{"formula": "BaC2N2Se2", "sg": "C2/c", "xc": "DD-RSH-CAM", "theoretical energy gap [eV]": 5.9}
{"formula": "Cl2GaI", "sg": "P-1", "case": "pressure: 2 GPa", "xc": "r2SCAN+D4", "theoretical energy gap [eV]": 3.4}
{"formula": "As2B2BaO7", "sg": "R32", "case": "using the BaSb2B2O7 cell parameters", "xc": "PBEsol", "theoretical energy gap [eV]": 3.9}
{"formula": "CaSe2", "sg": "C2/c", "xc": "SOGGA11-X", "theoretical energy gap [eV]": 3.2}
{"formula": "Bi2BrO4Tm", "sg": "P4/mmm", "case": "-0.75% biaxial strain parallel to (001)", "xc": "HSE06", "theoretical energy gap [eV]": 0.0}
{"formula": "PtCo4Pd", "sg": "P2/m", "case": "on the lattice of MnCo4Pd", "xc": "HSEsol", "theoretical energy gap [eV]": 0.0}
{"formula": "MgTi2", "sg": "Cmcm", "case": "using the Ti2In cell parameters", "xc": "HISS+SOC", "theoretical energy gap [eV]": 0.0}
{"formula": "AlMg2Pd2", "sg": "Immm", "xc": "PBEsol", "theoretical energy gap [eV]": 0.0}